Calculations on an F atom (bonded to Si; accepting an H bond from O; one of 2 alike) of intact adsorbed SiF2 on hydroxyl-terminated α-Al$_{2}$O$_{3}$(0001) at a bridging OH coverage of 15.3 nm⁻² (adsorbate coverage of 0.73 per nm²) with r2SCAN ΔSCF on r2SCAN+rVV10 geometries (remark: not checked against measurements) yield a core-level F 1s binding-energy shift (relative to F bonded to Si in gaseous SiF2) of -3.25 eV, an initial-state part of the F 1s shift (relative to F bonded to Si in gaseous SiF2) of -1.95 eV and a final-state (screening) part of the F 1s shift (relative to F bonded to Si in gaseous SiF2) of -1.30 eV.
With LDA, we obtain for La-doped monoclinic ZrO$_{2}$ (P21/c) with La on 6.25% of cation sites and charge-compensating vacancies on 1.56% of O sites (in-plane lattice fixed to the polar phase's (001) plane at +3% biaxial strain, most stable orientation of this phase, one Zr$_{30}$La$_{2}$O$_{63}$ special quasirandom structure) (remark: not checked against measurements) a calculated band gap (counting any defect levels) of 3.44 eV.
Calculations on AlH$_{2}$(N(CH$_{3}$)$_{3}$)(a) → AlH(N(CH$_{3}$)$_{3}$)(a) + H(a) on copper(111) with RPBE//rev-vdW-DF2 (remark: this method puts whole depositions too far uphill) yield a reaction energy (each species adsorbed separately) of -0.07 eV.
With r2SCAN+rVV10, we obtain for the reaction O-H* + SiMe3Cl → O-SiMe3* + HCl (first ligand exchange) on α-cristobalite SiO$_{2}$(101) surface with a single-silanol density of 4.9 nm⁻² (cell cross-section 1.63 nm² parallel to the surface) a length of the new Si-O bond in the product of 1.67 Å.
With r2SCAN, we obtain for an interstitial N2 molecule in amorphous InGaZnO4 of low density (4.75 g/cm³) (at a site beside a void where it rests at charge 0 as an N2 molecule, with N bonded to Zn at 2.35 Å, and N bonded to no metal, Fermi level at the conduction band minimum, against N2 gas) (remark: a learned potential made the glass; not checked against measurements; without dispersion; one site in one model) a formation energy (charge 0) of -0.21 eV.
With G0W0 from r2SCAN + r2SCAN relaxation energies, we obtain for the Si$_{\mathrm{Zr}}$ defect in polar orthorhombic zirconium oxide (remark: a charge may not be stable; the host's gap may be too narrow; not converged with the cell's size; not checked against measurements) a transition level above valence band (-1/-2) of 5.04 eV.
With r2SCAN+rVV10, we obtain for the reaction Ge-O + H2O → Ge-OH + H-O of one molecule with one Ge-O bond in amorphous GeO2 (at one 1.76 Å bond picked as typical, with the attacked Ge bonded to 4 O, and the leaving O to 2 Ge at an angle of 126° to the bond) (remark: a learned potential made the glass; the highest of 2 saddles) a zero-point correction to the transition-state energy (relative to the free gas and the empty glass) of 0.01 eV.
Calculations on an O atom (neighbours Zn at 1.90 Å (which has 4 O), Zn at 2.01 Å (5 O), In at 2.10 Å (5 O)) in a-InZnO (In:Zn = 1:2) (quenched, defect-free, sample ID 1) with r2SCAN ΔSCF (remark: not checked against measurements; a learned potential made the glass) yield a core-level O 1s binding-energy shift (relative to its element's mean in the defect-free film) of -0.41 eV.
With DD-r2SCAN, we obtain for the Hg$_{\mathrm{Si}}$ defect in zinc-blende Si$_{0.5}$Ge$_{0.5}$ (F-43m) (ordered alloy, lowest-energy configuration for each charge state) (remark: not checked against measurements) a relaxation volume (charge -1, Fermi level at the valence band top) of 10.8 Å³, a relaxation volume (charge -1, Fermi level at the conduction band bottom) of 13.5 Å³, a slope of the formation energy with tensile biaxial strain in the (001) plane (charge -1, Fermi level at the valence band top) of -76 meV/%, a slope of the formation energy with tensile strain under uniaxial stress along [110] (charge -1, Fermi level at the valence band top, minimum over orientations) of -64 meV/% and a slope of the formation energy with tensile strain under uniaxial stress along [110] (charge -1, Fermi level at the valence band top, maximum over orientations) of -9 meV/%.
Calculations on an O atom (bonded to 2 Ga and 2 Zn; 3.80 Å from the defect) at an O vacancy (charge 0; the missing O was bonded to 2 Ga and 2 Zn; nearest metals Ga at 1.4 Å, Ga at 1.6 Å, Zn at 2.1 Å, Zn at 2.6 Å and Ga at 3.4 Å) in a-GaZnO (Ga:Zn = 2:1) with LAK on r2SCAN geometries (remark: such values missed their lab check; a learned potential made the glass; the sign means little, as η is near 1) yield a quadrupole coupling C_Q of ¹⁷O of 2.13 MHz.
Calculations on a neutral S atom interacting with a neutral Zn atom in vacuum (pair energy minus the sum of the isolated-atom energies, lowest state found) with scalar-relativistic CCSD(T) (remark: not checked against measurements) yield an interaction energy (0.2 Å apart) of 9094.0 eV, an interaction energy (0.25 Å apart) of 5678.8 eV, an interaction energy (0.3 Å apart) of 3683.9 eV, an interaction energy (0.35 Å apart) of 2471.1 eV, an interaction energy (0.4 Å apart) of 1724.8 eV and an interaction energy (0.45 Å apart) of 1250.7 eV.
Calculations on the reaction 2 Co(acac)2(g) + 9 AlH3(N(CH3)3)(g) → Co2Al9(s) + 5 N(CH3)3(g) + 4 CH3CHCH2(g) + 4 C2H4(g) + 4 HCN(g) + 8 CO(g) + 47/2 H2(g) (acac: acetylacetonate) with r2SCAN+rVV10//rev-vdW-DF2 (remark: this method missed its lab check, putting depositions too far uphill) yield an electronic reaction energy of 22.63 eV, a reaction free energy with each gas at 1 bar (200 °C) of -6.12 eV, a reaction free energy with each gas at 1 bar (300 °C) of -11.28 eV and a reaction free energy with each gas at 1 bar (400 °C) of -16.47 eV.
With r2SCAN-D4//ωB97X-D3(BJ), we obtain for gaseous CoOBr2 (name: dibromooxocobalt) (remark: the doublet is spin-contaminated, so the true gap may differ much) an electronic energy of the doublet relative to the quartet of 0.72 eV.
Calculations on a surface Hf atom (bonded to 6 O, and to S of the adsorbate; 3.3 Å below the adsorbate-free surface's top heavy atom) beside intact adsorbed H2S on amorphous HfO2 with 6.7 OH per nm² (coverage 0.84 per nm²) with HSE06 ΔSCF on r2SCAN+rVV10 geometries (remark: its lab check passed, but had no case like this; one small patch, and a learned potential made the glass; less sure for a transition metal in a compound) yield a core-level Hf 4f7/2 binding-energy shift (relative to the substrate's own line) of 0.27 eV.
Calculations on the gas-phase reaction BMe2(OEt) → BMe2 + OEt with a collision-limit estimate on ωB97M-V//PBE0-D3(BJ) (remark: not checked against measurements) yield a log10 of an upper bound on the high-pressure rate constant in s⁻¹ (200 °C) of -42.7, a log10 of an upper bound on the high-pressure rate constant in s⁻¹ (300 °C) of -31.7 and a log10 of an upper bound on the high-pressure rate constant in s⁻¹ (400 °C) of -23.9.
Calculations on a vacancy of Ti next to interstitial H in tetragonal SrTiO3 (I4/mcm) (charge -3, atom: O with 1 H at 0.98 Å, 1 Ti at 2.02 Å and 4 Sr at 2.56 to 2.85 Å, 1.0 Å from the defect) with PBEsol ΔSCF on r2SCAN geometries (remark: such values missed their lab check) yield a core-level O 1s binding-energy shift (relative to the same site in the perfect crystal) of 1.15 eV and a core-level O 1s binding-energy shift (relative to the mean over O's sites in the perfect crystal) of 1.14 eV.
With RPBE-D3(0) on r2SCAN+rVV10 geometries, we obtain for one Ne atom on free-standing monolayer 1H-WS2 with one S vacancy in the upper face (remark: r2SCAN+rVV10 missed its lab check on the few such cases measured; partly strain, at r2SCAN+rVV10's lattice constant) an energy relative to the free gas (at the transition state for passing through) of 9.63 eV and a barrier to pass through the sheet from its physisorption well on the upper side of 9.70 eV.
Calculations on the removal of one surface atom as SO2(g) on monolayer MoS2, after replacing 2.9 S per nm² by 2 O each (1.40 nm² cell) with r2SCAN+rVV10 (remark: not checked against measurements; a rebuilt layer, which a real surface needn't reach; an upper bound; this coverage is unstable against its neighbours, or a lower structure was missed) yield a removal energy (at the easiest site found, with any ligands taken from the surface) of 0.04 eV.
Calculations on TaPd$_{2}$ (Immm) with r2SCAN+SOC (remark: not checked against measurements) yield a squared Drude plasma energy (along a) of 40.0 eV², a squared Drude plasma energy (along b) of 35.6 eV² and a squared Drude plasma energy (along c) of 13.3 eV².
With r2SCAN+rVV10, we obtain for a freestanding Hf$_{0.5}$Zr$_{0.5}$O$_{2}$ membrane with (101) faces and 8 cation layers, derived from the tetragonal P42/nmc polymorph (indexing cell: 3.6 × 3.6 × 5.2 Å, cation order: alternating Hf/Zr planes, adsorbates: none) (remark: this method missed its lab check) a change from the bulk in the spacing between cation layers 1 and 2 (counted from the surface, mean of both faces) of -1.8 %, a change from the bulk in the spacing between cation layers 2 and 3 (counted from the surface, mean of both faces) of -0.3 %, a change from the bulk in the spacing between cation layers 3 and 4 (counted from the surface, mean of both faces) of -0.2 % and a change from the bulk in the spacing between cation layers 4 and 5 (counted from the surface, mean of both faces) of -0.2 %.
With r2SCAN+rVV10//rev-vdW-DF2, we obtain for the OH* adlayer on Si-terminated ZrSi$_{2}$(021) (cell axes c < a < b) (0.92 nm² of surface per periodic cell) (remark: not checked against measurements; the surface itself rearranges; at best metastable in rev-vdW-DF2; lies above a mixture of thinner and denser layers in rev-vdW-DF2; may be far too high, as forms that rebuild the surface were set aside) a mean formation energy per adsorbate (16.4 per nm², against H2O(g) and H2(g)) of -1.11 eV.
With r2SCAN, we obtain for an O atom (bonded to 3 Ga; 3.83 Å from the defect) at interstitial H (charge -1; as a hydroxyl; nearest metals Zn at 2.4 Å, Ga at 2.4 Å, Zn at 2.4 Å, Zn at 2.7 Å and Zn at 2.7 Å) in a-GaZnO (Ga:Zn = 1:2) (remark: such values missed their lab check; a learned potential made the glass; metals trap two of the electrons, and in HSE06 such forms are almost never as stable as charge +1) a quadrupole coupling C_Q of ¹⁷O of 6.10 MHz and a field-gradient asymmetry η of 0.19.
Calculations on the gas-phase electron-impact dissociative ionization ZrCl$_{2}$Br$_{2}$ + e⁻ → Cl⁺ + ZrClBr$_{2}$ + 2e⁻ with B2GP-PLYP-D3(BJ)//ωB97X-D3(BJ) (remark: not checked against measurements) yield a thermochemical threshold energy at 0 K of 17.83 eV.
Calculations on Al migration by the vacancy mechanism in RuAl (Pm-3m) (self-diffusion, rich limits set by the pure elements or spontaneous vacancies, ignoring other compounds) with r2SCAN (remark: this method missed its lab check; a structure wasn't relaxed in its final electronic state; the vacancy wasn't relaxed in its final electronic state; diffusion in real samples may be far faster) yield an activation energy of diffusion with equilibrium vacancies (Ru-rich) of 5.68 eV and an activation energy of diffusion with equilibrium vacancies (Al-rich) of 7.10 eV.